{"formula": "hexagonal Al₃Ir", "sg": "P6₃/mmc", "case": "isolated [101̄0] nanowire with a diameter of 0.46 nm, made, 8 atoms/cell, cell formula Al₆Ir₂, 300 K, I ∥ wire axis", "xc": "RPBE on rescaled r2SCAN geometries", "remark": "not checked against measurements; partly reconstructed from the ideal cut", "ballistic conductance [G₀]": 2.79, "specific ballistic conductance G_b/A [×10¹⁵ S/m²]": 1.28, "(G_bal/A)/(G_bal/A)_bulk": 5.01, "conductivity ratio σ/σ_bulk assuming equal, constant relaxation times": 4.07, "percentage of ballistic conductance carried by majority-spin electrons [%]": 62}
{"formula": "antipolar orthorhombic (Pbca) HfO2 with Sc on 12.5% of the cation sites and compensating vacancies on 3.12% of the O sites", "case": "clamped to the polar phase's (001) plane at +2% biaxial strain, in its own lowest orientation, one quasi-random Hf28Sc4O62 cell", "xc": "r2SCAN+rVV10", "remark": "not checked against measurements", "ΔE vs. polar Pca21 film [meV per formula unit]": -23.8}
{"formula": "H atom transfer from adsorbed CH₃CH₂CH₂CH to the Al-terminated Ni₂Al₃(101̄1) surface, leaving CH₃CH₂CH₂C*", "xc": "harmonic transition-state theory on optB88-vdW//rev-vdW-DF2", "remark": "the same calculation in rev-vdW-DF2 missed its lab check on barriers", "log10 k_fwd (s⁻¹) at 200 °C": -0.2, "log10 k_fwd (s⁻¹) at 300 °C": 2.1, "log10 k_fwd (s⁻¹) at 400 °C": 3.8, "log10 of the backward rate constant in site⁻¹ s⁻¹ at 300 °C and unit coverages": -2.9}
{"formula": "interstitial O in non-crystalline InGaZnO₄", "case": "at a site where it rests at charge 0 as a peroxide ion, with O bonded to Ga at 1.87 Å, Zn at 2.24 Å, and O bonded to Zn at 2.02 Å, Zn at 2.17 Å, In at 2.31 Å", "xc": "HSE06 (relaxed in HSE06)", "remark": "a learned potential made the glass; not checked against measurements, and a related check on crystals missed; one site in one model", "(-/2-) charge transition level below the CBM [eV]": 1.37, "(-/2-) charge transition level above the VBM [eV]": 1.37}